Calculations on Nb6NiGa (space group Pm-3) with SOGGA yield a heat of formation of -0.14 eV per atom. Calculations on Cu2SiSTeSe (space group P21) with PET-MAD-S 1.6 (machine-learned potential) yield a heat of formation of -0.30 eV per atom. Calculations on YInSi2O7 (space group C2) with HSE yield a heat of formation of -2.87 eV per atom. With SevenNet-0 (machine-learned potential), we obtain for Cd6Te3S2Se (space group Cm) a heat of formation of -0.55 eV per atom. With r²SCAN, we obtain for YCoGa5 (space group P4/mmm) a heat of formation of -0.46 eV per atom. Calculations on HgGa4Sb4Te (space group R3m) with HSE yield a heat of formation of -0.25 eV per atom. With LDA, we obtain for BeMg2ZnS4 (space group P-42m) a heat of formation of -1.24 eV per atom. With SevenNet-0 (machine-learned potential), we obtain for ZnNi2In (space group P4/mmm) a heat of formation of -0.17 eV per atom.